Within RPBE on rescaled r²SCAN geometries, S trapped at a vacancy of Si in titanium disilicide in Fddd, orthorhombic (S coordinated by 5 Ti and 7 Si, vacancy formation energy included, S from H2S releasing H2, removed Si referenced to elemental Si) (remark: not checked against measurements) is found to have a solution energy E_sol excluding zero-point energy of 0.36 eV and a zero-point-corrected dissolution energy (zero-point term from r²SCAN) of 0.27 eV.

Within PBE0-D3(BJ) on r²SCAN+rVV10 geometries, one He atom in SiO2 (amorphous, ordinary density, from bond switching) (min.-energy site, 1 cell, d(center–nearest atom) = 2.93 Å in pristine glass, min. contact d(He···O) = 2.94 Å) (remark: not checked against measurements; the glass is a bond-switching model) is found to have an E(host + dissolved gas) − E(host) − E(free gas) of -0.04 eV.

Within r²SCAN, an extra Cu atom in amorphous Ta39Al14N47 (relaxed from the largest voids, mean over sites) (remark: not checked against measurements; a learned potential made the glass) is found to have an E_sol vs. bulk Cu of 1.46 eV.

F trapped at a vacancy of Si in Ni3Si in Pm-3m (F next to 12 Ni, including the vacancy's formation, F taken from F2 gas, removed Si referred to the pure element) was studied in PBEsol on rescaled r²SCAN geometries (remark: not checked against measurements), where its solution energy E_sol excluding zero-point energy equals 3.12 eV.

Within rev-vdW-DF2 on r²SCAN+rVV10 geometries, one N2 molecule in organosilicate glass (SiCOH) with CH2 as a quarter of its bridges (modelled as Si32C16O48H32) (at one cell's lowest site, centred 2.76 Å from the nearest atom of the undisturbed glass, closest contact N to H 2.59 Å) (remark: not checked against measurements; the glass is a bond-switching model) is found to have an E(host + dissolved gas) − E(host) − E(free gas) of -0.29 eV.

A Pd_Al center in copper dialuminide in I4/mcm, tetragonal was studied in PBEsol on r²SCAN geometries (remark: not checked against measurements), where its defect formation energy of dissolved Pd, chemical potentials fixed by bulk Pd and bulk Al equals -0.56 eV.

Within RPBE on r²SCAN geometries, a Co_Zr center in zirconium(III) nitride in Fm-3m, cubic (chemical potentials bounded by the elemental phases or spontaneous vacancy formation, competing compounds not considered) (remark: not checked against measurements) is found to have a dissolution energy of Co from bulk Co (Zr-rich) of 3.30 eV and a dissolution energy of Co from bulk Co (N-rich) of 1.33 eV.

Within r²SCAN on r²SCAN+rVV10 geometries, one Ne atom in HfSiO4 in the amorphous state (min.-energy site, 1 cell, d(center–nearest atom) = 3.04 Å in pristine glass, min. contact d(Ne···O) = 3.05 Å) (remark: not checked against measurements; a learned potential made the glass) is found to have an E(host + dissolved gas) − E(host) − E(free gas) of -0.07 eV.

Within RPBE on rescaled r²SCAN geometries, B trapped at a vacancy of Si in nickel monosilicide in Pnma, orthorhombic (B adjacent to 6 Ni and 2 Si, including the cost of creating the vacancy, alpha-rhombohedral boron as B source, elemental reservoir for the removed Si) (remark: not checked against measurements) is found to have a solution energy E_sol excluding zero-point energy of 1.39 eV.

Mo dissolved interstitially in a-Si:H with 10% H (in the 0 charge state, mean over the most stable site of each cell) was studied in DD-PBE0 on r²SCAN geometries (remark: not checked against measurements; a learned potential made the glass; the glass settled further in some cells), where its solution energy referenced to the isolated Mo atom equals -5.48 eV.

Within RPBE on rescaled r²SCAN geometries, B trapped at a vacancy of Rh in RhAl in Pm-3m (B next to 8 Al and 6 Rh, including the vacancy's formation, B taken from B2H6 with release of H2, removed Rh referred to the pure element) (remark: not checked against measurements) is found to have a solution energy E_sol excluding zero-point energy of 4.33 eV and a zero-point-corrected dissolution energy (zero-point term from r²SCAN) of 3.94 eV.

A Ru_C center in Ti2CN in I41/amd, tetragonal (ordered alloy) was studied in PBEsol on r²SCAN geometries (remark: not checked against measurements), where its dissolution energy of Ru with bulk Ru and diamond as reference states equals 6.52 eV.

Within RPBE on r²SCAN geometries, a Na_W center in tungsten monocarbide in P-6m2, hexagonal (remark: not checked against measurements; may not be converged with the cell's size) is found to have a defect formation energy of dissolved Na, chemical potentials fixed by bulk Na and bulk W of 6.40 eV.

A Mg_Ti center in titanium trialuminide in I4/mmm, tetragonal was studied in r²SCAN (remark: not checked against measurements), where its defect formation energy of dissolved Mg, chemical potentials fixed by bulk Mg and bulk Ti equals 2.17 eV.

Within PBEsol on rescaled r²SCAN geometries, interstitial C in OsAl in Pm-3m (most stable site, C next to 2 Al and 4 Os, C taken from CH4 with release of H2) (remark: not checked against measurements) is found to have a solution energy E_sol excluding zero-point energy of 2.87 eV and a zero-point-corrected dissolution energy (zero-point term from r²SCAN) of 2.34 eV.

One Cl2 molecule in hydrogenated amorphous silicon carbonitride (a-SiCN:H, 39 at.% H, Si36N22C28H54 cell) (min.-energy site, 1 cell, d(center–nearest atom) = 2.85 Å in pristine glass, min. contact d(Cl···H) = 2.44 Å) was studied in rev-vdW-DF2 on r²SCAN+rVV10 geometries (remark: not checked against measurements; the glass is a bond-switching model; for the intact gas, which may also react with the glass), where its E(host + dissolved gas) − E(host) − E(free gas) equals -0.43 eV.

one extra La atom in organosilicate glass (SiCOH) with a 1:1 methyl:Si ratio (total charge +1, EF halfway between the band edges, sample mean over cells with the metal at each cell's lowest-energy site) was studied in r²SCAN+rVV10 on r²SCAN geometries (remark: not checked against measurements; the glass is a bond-switching model), where its E_sol vs. bulk La equals -0.58 eV and its solution energy referenced to the isolated La atom equals -4.80 eV.

Within r²SCAN, a single interstitial Al atom in a-Ta2N (starting positions at the largest voids, after relaxation, mean over sites) (remark: not checked against measurements; a learned potential made the glass; the glass settled further at some sites) is found to have an E_sol vs. bulk Al of 0.03 eV.

Within r²SCAN, interstitial Co in Nb in Im-3m (remark: not checked against measurements) is found to have an impurity formation energy of Co with μ_Co = E_bulk(Co) of 2.06 eV.

Within RPBE on r²SCAN geometries, a Co_Ta center in Ta4N5 in I4/m, tetragonal (remark: not checked against measurements) is found to have a defect formation energy of dissolved Co, chemical potentials fixed by bulk Co and bulk Ta of 2.88 eV.

Within r²SCAN+rVV10, one Ar atom in HfO2 in the amorphous state (min.-energy site, 1 cell, d(center–nearest atom) = 0.94 Å in pristine glass, min. contact d(Ar···O) = 2.66 Å) (remark: not checked against measurements; a learned potential made the glass; bonds of the glass change) is found to have an E(host + dissolved gas) − E(host) − E(free gas) of 2.12 eV and a ZPE correction to E_sol of 0.03 eV.

A N_i center in copper in Fm-3m, cubic (energetically favored site, nitrogen surrounded by 6 Cu, supplied by NH3 decomposition giving off H2) was studied in r²SCAN+rVV10 on rescaled r²SCAN geometries (remark: the same calculation in r2SCAN missed its lab check on heats of solution), where its solution energy E_sol excluding zero-point energy equals 2.90 eV and its zero-point-corrected dissolution energy (zero-point term from r²SCAN) equals 2.48 eV.

Within PBEsol on r²SCAN geometries, an interstitial ruthenium impurity in amorphous hydrogenated silicon-rich nitride (SiN:H, 13% H) (total charge +2, EF halfway between the band edges, sample mean over cells with the metal at each cell's lowest-energy site) (remark: not checked against measurements; the glass is a bond-switching model) is found to have an E_sol vs. bulk Ru of 2.40 eV and a solution energy referenced to the isolated Ru atom of -5.37 eV.

Within rev-vdW-DF2 on r²SCAN+rVV10 geometries, one CO molecule in amorphous SiOCN with 11 at.% H (Si40O40N18C10H14 model) (min.-energy site, 1 cell, d(center–nearest atom) = 3.05 Å in pristine glass, min. contact d(C···H) = 2.34 Å) (remark: not checked against measurements; the glass is a bond-switching model; for the intact gas, which may also react with the glass) is found to have an E(host + dissolved gas) − E(host) − E(free gas) of -0.37 eV.